Calculated properties

| crystal | system | theory | remark | result |
|---|---|---|---|---|
| dimer-reconstructed Si(100)-(2×1) surface with each dimer atom capped by one Cl | etch step (*Si)2SiCl2 + Cl2(g) → (*Si)SiCl3 + *SiCl (Cl2 breaking the Si-Si back bond; once the site has reacted with 1 Cl2), 1.18 nm² cell | transition-state theory on rev-vdW-DF2//r2SCAN+rVV10 | r2SCAN+rVV10 missed its lab check on barriers; a lower path may exist; includes the strain of a crowded layer | common logarithm of the reaction frequency per free site in s⁻¹ at 25 °C, gas supplied at 1 Torr -4.9; common logarithm of the reaction frequency per free site in s⁻¹ at 250 °C, gas supplied at 1 Torr -1.8; common logarithm of the reaction frequency per free site in s⁻¹ at 600 °C, gas supplied at 1 Torr -0.1; log10 of the first-order rate constant in s⁻¹ for reaction of the adsorbed reactant at 25 °C 2.0; log10 of the first-order rate constant in s⁻¹ for reaction of the adsorbed reactant at 250 °C 6.1 |
| α-cristobalite SiO2(101) with 4.9 single silanols per nm² | etch step (*O)3SiH + HCl(g) → (*O)2SiHCl + *OH (HCl breaking the Si-O back bond), 1.63 nm² cell | transition-state theory on rev-vdW-DF2//r2SCAN+rVV10 | r2SCAN+rVV10 missed its lab check on barriers | decadic logarithm of the barrier-crossing frequency per vacant site in s⁻¹ from the gas at 1 Torr and 25 °C -15.9; decadic logarithm of the barrier-crossing frequency per vacant site in s⁻¹ from the gas at 1 Torr and 250 °C -8.1; decadic logarithm of the barrier-crossing frequency per vacant site in s⁻¹ from the gas at 1 Torr and 600 °C -3.8; base-10 logarithm of the first-order rate constant in s⁻¹ for reaction of the adsorbed reactant at 25 °C -13.4; base-10 logarithm of the first-order rate constant in s⁻¹ for reaction of the adsorbed reactant at 250 °C -2.5; base-10 logarithm of the first-order rate constant in s⁻¹ for reaction of the adsorbed reactant at 600 °C 3.3 |